When the (11-20) surface of Ba2MgAu6Si (R-3m) (13.5 Å film) is calculated with r²SCAN, the average nearest-neighbor distance is 2.681 Å, the film thickness (nucleus to nucleus) is 12.91 Å and the min. internuclear distance is 2.406 Å.
We ran GGA-PBEsol on a slab model of the (001) surface of RbAgS3 (about 10 Å thick (on the ordered crystal's own axes), with Te for the outermost S) and found that its average nearest-neighbor distance is 2.444 Å, its out-of-plane distance between the outermost atoms is 10.36 Å and its substituent–host NN distance in the slab is 2.439 Å.
We ran r²SCAN on the Nb8Pd(001) surface (Fmmm) (20.6 Å film) and found that its average nearest-neighbor distance is 2.788 Å, its film thickness (nucleus to nucleus) is 18.29 Å and its min. internuclear distance is 2.731 Å.
We ran HSE06 on the scheelite lithium yttrium fluoride(001) surface (5.3 Å film) and found that its average nearest-neighbor distance is 1.974 Å, its film thickness (nucleus to nucleus) is 4.499 Å and its min. internuclear distance is 1.938 Å.
When the PtSi2(110) surface (Pnnm) (12.3 Å film) is calculated with r²SCAN, the average nearest-neighbor distance is 2.402 Å, the film thickness (nucleus to nucleus) is 10.66 Å and the min. internuclear distance is 2.331 Å.
We ran r²SCAN on the Mg5Ni(110) surface (P4/mmm) (6.6 Å film) and found that its average nearest-neighbor distance is 2.842 Å, its film thickness (nucleus to nucleus) is 4.539 Å and its min. internuclear distance is 2.469 Å.
We ran r²SCAN on the Ti2Pd2Sn(10-11) surface (R-3m) (7.4 Å film) and found that its average nearest-neighbor distance is 2.580 Å, its film thickness (nucleus to nucleus) is 6.386 Å and its min. internuclear distance is 2.394 Å.
When the Nb3AsP2(100) surface (Fdd2) (7.1 Å film) is calculated with GGA-PBEsol, the average nearest-neighbor distance is 2.472 Å, the film thickness (nucleus to nucleus) is 6.304 Å and the min. internuclear distance is 2.377 Å.
We ran GGA-PBEsol on the beta-boric oxide(010) surface (6.9 Å film) and found that its average nearest-neighbor distance is 1.396 Å, its film thickness (nucleus to nucleus) is 5.629 Å and its min. internuclear distance is 1.337 Å.
We ran r²SCAN on the (010) surface of LaYO4 (Cm) (7.9 Å film) and found that its average nearest-neighbor distance is 1.980 Å, its film thickness (nucleus to nucleus) is 6.054 Å and its min. internuclear distance is 1.485 Å.
We ran GGA-PBEsol on a (110) slab of AmP (americium monophosphide) (Fm-3m) (6.0 Å film) and found that its average nearest-neighbor distance is 2.748 Å, its film thickness (nucleus to nucleus) is 3.831 Å and its min. internuclear distance is 2.734 Å.
When the Y4N3(100) surface (I4/mmm) (7.3 Å film) is calculated with r²SCAN, the average nearest-neighbor distance is 2.374 Å, the film thickness (nucleus to nucleus) is 5.153 Å and the min. internuclear distance is 2.335 Å.
When the AgCuIn2Te4(100) surface (I-42m) (6.3 Å film) is calculated with HSE06, the average nearest-neighbor distance is 2.606 Å, the film thickness (nucleus to nucleus) is 7.045 Å and the min. internuclear distance is 2.553 Å.
We ran GGA-PBEsol on the TbIr2Ge2(100) surface (P4/nmm) (8.3 Å film) and found that its average nearest-neighbor distance is 2.545 Å, its film thickness (nucleus to nucleus) is 6.683 Å and its min. internuclear distance is 2.418 Å.
We ran r²SCAN on the CaScHf2N4(110) surface (Imma) (6.9 Å film) and found that its average nearest-neighbor distance is 2.195 Å, its film thickness (nucleus to nucleus) is 5.030 Å and its min. internuclear distance is 2.093 Å.
When a slab model of the (111) surface of SrTl3 (about 8 Å thick, with La for the outermost Sr) is calculated with GGA-PBEsol, the average nearest-neighbor distance is 3.342 Å, the out-of-plane distance between the outermost atoms is 5.720 Å and the substituent–host NN distance in the slab is 3.342 Å.
When the In2VO5(010) surface (Cmcm) (10.7 Å film) is calculated with r²SCAN, the average nearest-neighbor distance is 1.933 Å, the film thickness (nucleus to nucleus) is 9.486 Å and the min. internuclear distance is 1.688 Å.
We ran r²SCAN on the Sr2CuO2ClBr(100) surface (I4mm) (7.9 Å film) and found that its average nearest-neighbor distance is 2.405 Å, its film thickness (nucleus to nucleus) is 7.076 Å and its min. internuclear distance is 1.913 Å.
When the FePdNi3(001) surface (P-1) (10.7 Å film) is calculated with r²SCAN, the average nearest-neighbor distance is 2.446 Å, the film thickness (nucleus to nucleus) is 9.644 Å and the min. internuclear distance is 2.400 Å.
We ran GGA-PBEsol on a slab model of the (0001) surface of Ba2NiF6 (about 9 Å thick (on the ordered crystal's own axes), with Sr for the outermost Ba) and found that its average nearest-neighbor distance is 2.119 Å, its out-of-plane distance between the outermost atoms is 6.582 Å and its substituent–host NN distance in the slab is 2.470 Å.
When the TiTaC(11-20) surface (P3m1) (4.6 Å film) is calculated with r²SCAN, the average nearest-neighbor distance is 2.048 Å, the film thickness (nucleus to nucleus) is 2.998 Å and the min. internuclear distance is 2.013 Å.
When the PtAu3(11-20) surface (R-3m) (4.3 Å film) is calculated with r²SCAN, the average nearest-neighbor distance is 2.765 Å, the film thickness (nucleus to nucleus) is 2.820 Å and the min. internuclear distance is 2.510 Å.
We ran GGA-PBEsol on a (010) film of Sr2ScSbO6 (about 11 Å thick, with S for the outermost O) and found that its average nearest-neighbor distance is 2.129 Å, its out-of-plane distance between the outermost atoms is 12.05 Å and its substituent–host NN distance in the slab is 2.305 Å.
When the inverse Heusler Fe2CoAl(110) surface (4.0 Å film) is calculated with GGA-PBEsol, the average nearest-neighbor distance is 2.347 Å, the film thickness (nucleus to nucleus) is 2.428 Å and the min. internuclear distance is 2.288 Å.